Simulation summary

Task: estimate the PBEsol result for tetragonal BaRhPtIn$_{2}$ in P4/nmm, No. 129.
Answer: electronic density of states near the Fermi level (within about 0.2 eV) 0.467 states/eV per atom, Hill shear modulus 18.09 GPa, isotropic Young's modulus in the Voigt–Reuss–Hill (VRH) scheme 50.71 GPa, C11 113.3 GPa, C12 64.39 GPa and C13 74.95 GPa

Task: estimate the mBEEF result for a (100) film of MgAg2Cu (about 10 Å thick ({110} on the underlying tetragonal axes), with Au for the outermost Ag).
Answer: electronic density of states near the Fermi level (within about 0.2 eV) 0.329 states/eV per atom

Task: estimate the r2SCAN+D3(BJ) result for the (001) face of orthorhombic Sr$_{2}$Ga$_{3}$ in Cmcm, No. 63 (10.8 Å thick film).
Answer: electronic density of states near the Fermi level (within about 0.2 eV) 0.559 states/eV per atom

Q: What does PBEsol give for tetragonal IrPt$_{4}$Ni$_{5}$ in P4/mmm, No. 123?
A: The electronic density of states near the Fermi level (within about 0.2 eV) is 1.488 states/eV per atom, the spin polarization near the Fermi level is -23.85 %, the Hill shear modulus is 113.1 GPa, the isotropic Young's modulus in the Voigt–Reuss–Hill (VRH) scheme is 296.8 GPa, the C11 is 449.5 GPa and the C12 is 161.3 GPa.

Q: What does LDA give for a (001) thin film of Sc$_{3}$GeS$_{2}$ (t$_{film}$ ≈ 11 Å, surface ∥ parent {110}_cubic, outermost Sc → Al)?
A: The electronic density of states near the Fermi level (within about 0.2 eV) is 0.426 states/eV per atom.

Q: What does HSE06 give for tetragonal MgCo$_{5}$Ga$_{4}$ in P4/mmm, No. 123?
A: The electronic density of states near the Fermi level (within about 0.2 eV) is 0.181 states/eV per atom.

Q: What does PBEsol give for the (100) surface of Ni2InSn2 in Pmmn (6.6 Å film)?
A: The electronic density of states near the Fermi level (within about 0.2 eV) is 0.504 states/eV per atom.

Task: estimate the HSE06 result for a (010) thin film of CaAgGe$_{2}$ (slab thickness of about 8 Å, surface indexed in the ordered cell).
Answer: electronic density of states near the Fermi level (within about 0.2 eV) 0.375 states/eV per atom

Q: What does HSE12 give for cubic V$_{2}$WFe in Fm-3m, No. 225?
A: The electronic density of states near the Fermi level (within about 0.2 eV) is 0.174 states/eV per atom and the average band velocity magnitude at E$_{F}$ is 3.801 10⁵ m/s.

Task: estimate the vdW-DF3-opt2 result for the (010) face of orthorhombic SrAg$_{2}$GaSn in Imm2, No. 44 (9.0 Å thick film).
Answer: electronic density of states near the Fermi level (within about 0.2 eV) 0.591 states/eV per atom

Q: What does PBEsol give for the (11-20) surface of CeGa2 in P6/mmm (4.2 Å film)?
A: The electronic density of states near the Fermi level (within about 0.2 eV) is 2.935 states/eV per atom, the spin polarization near the Fermi level is 61.68 % and the maximum site-projected spin moment is 0.984 μB.

Task: estimate the PBEsol result for the (001) surface of Mg2Pd3Zn4 in C2/m (15.0 Å film).
Answer: electronic density of states near the Fermi level (within about 0.2 eV) 0.324 states/eV per atom

Q: What does TM give for monoclinic Hf$_{3}$ZrC$_{2}$N$_{2}$ in C2/m, No. 12?
A: The electronic density of states near the Fermi level (within about 0.2 eV) is 0.235 states/eV per atom.

Task: estimate the HSE06 result for the (010) face of monoclinic PtNi$_{2}$ in C2/m, No. 12 (3.7 Å thick film) (remark: doubtful: the run may have ended in a false, metastable or unconverged electronic or spin state).
Answer: electronic density of states near the Fermi level (within about 0.2 eV) 0.367 states/eV per atom, spin polarization near the Fermi level -29.65 % and maximum site-projected spin moment 1.447 μB

Q: What does HSE03 give for the (110) face of tetragonal Hf$_{5}$Te$_{4}$ in I4/m, No. 87 (22.5 Å thick film)?
A: The electronic density of states near the Fermi level (within about 0.2 eV) is 0.451 states/eV per atom.

Q: What does r²SCAN give for the (110) surface of Cu2STe in I-42d (3.9 Å film)?
A: The electronic density of states near the Fermi level (within about 0.2 eV) is 0.984 states/eV per atom.

Q: What does r²SCAN give for the (100) face of monoclinic RuCo$_{2}$Ni$_{3}$Al$_{6}$ in P2/m, No. 10 (6.0 Å thick film) (remark: doubtful: the cell isn't fully relaxed)?
A: The electronic density of states near the Fermi level (within about 0.2 eV) is 0.526 states/eV per atom, the spin polarization near the Fermi level is -12.26 % and the maximum site-projected spin moment is 1.269 μB.

Q: What does LDA give for the (110) face of tetragonal AuCu$_{4}$ in I4/mmm, No. 139 (7.7 Å thick film)?
A: The electronic density of states near the Fermi level (within about 0.2 eV) is 0.302 states/eV per atom.

Q: What does vdW-DF2 give for trigonal PdNi$_{5}$ in P-3m1, No. 164?
A: The electronic density of states near the Fermi level (within about 0.2 eV) is 1.605 states/eV per atom, the spin polarization near the Fermi level is -78.26 % and the maximum site-projected spin moment is 0.675 μB.

Task: estimate the r²SCAN result for TiMoN in I41md.
Answer: electronic density of states near the Fermi level (within about 0.2 eV) 0.692 states/eV per atom

Task: estimate the HSE06 result for the (11-20) face of rhombohedral FeCo$_{2}$Ni in R3m, No. 160 (3.7 Å thick film) (remark: doubtful: the run may have ended in a false, metastable or unconverged electronic or spin state).
Answer: electronic density of states near the Fermi level (within about 0.2 eV) 0.148 states/eV per atom, spin polarization near the Fermi level 62.01 % and maximum site-projected spin moment 3.279 μB

Q: What does PBEsol give for the (10-11) face of rhombohedral Y$_{4}$Pd$_{2}$Ag in R-3m, No. 166 (4.2 Å thick film)?
A: The electronic density of states near the Fermi level (within about 0.2 eV) is 1.023 states/eV per atom.

Task: estimate the r2SCAN+SOC result for the (11-20) face of trigonal MgRh$_{3}$In$_{2}$ in P-3m1, No. 164 (8.9 Å thick film).
Answer: electronic density of states near the Fermi level (within about 0.2 eV) 0.494 states/eV per atom

Task: estimate the HSEsol result for a (110) thin film of PtAuGa$_{2}$ (slab thickness of about 9 Å, surface indexed in the ordered cell).
Answer: electronic density of states near the Fermi level (within about 0.2 eV) 0.244 states/eV per atom

Q: What does HSE06 give for Pd6Ag2B in Fm-3m?
A: The electronic density of states near the Fermi level (within about 0.2 eV) is 0.232 states/eV per atom.

Q: What does optB88-vdW give for the (11-20) face of rhombohedral MgHfAs$_{2}$ in R3m, No. 160 (5.7 Å thick film)?
A: The electronic density of states near the Fermi level (within about 0.2 eV) is 0.291 states/eV per atom.

Task: estimate the PBEsol result for the (110) face of tetragonal La$_{3}$Zn$_{2}$Al in P4/mmm, No. 123 (13.0 Å thick film).
Answer: electronic density of states near the Fermi level (within about 0.2 eV) 0.881 states/eV per atom

Q: What does PBEsol give for tetragonal HfCoSi in P4/nmm, No. 129?
A: The electronic density of states near the Fermi level (within about 0.2 eV) is 0.730 states/eV per atom, the Hill shear modulus is 109.8 GPa, the isotropic Young's modulus in the Voigt–Reuss–Hill (VRH) scheme is 275.4 GPa, the C11 is 284.1 GPa, the C12 is 158.5 GPa and the C13 is 111.8 GPa.

Task: estimate the HSE06 result for the (100) face of monoclinic Fe$_{2}$Co$_{2}$Al$_{7}$ in C2/m, No. 12 (8.9 Å thick film).
Answer: electronic density of states near the Fermi level (within about 0.2 eV) 0.157 states/eV per atom and maximum site-projected spin moment 3.268 μB

Task: estimate the PBEsol result for the (100) surface of SrMgAg in Pnma (7.7 Å film) (remark: doubtful).
Answer: electronic density of states near the Fermi level (within about 0.2 eV) 0.614 states/eV per atom

Q: What does HSE06 give for the (11-20) surface of Ru3Ir in P-6m2 (6.7 Å film)?
A: The electronic density of states near the Fermi level (within about 0.2 eV) is 0.769 states/eV per atom.

Q: What does LDA give for the (010) face of orthorhombic Ca$_{6}$Pd$_{5}$Ag in Cmmm, No. 65 (14.9 Å thick film) (remark: doubtful)?
A: The electronic density of states near the Fermi level (within about 0.2 eV) is 0.337 states/eV per atom.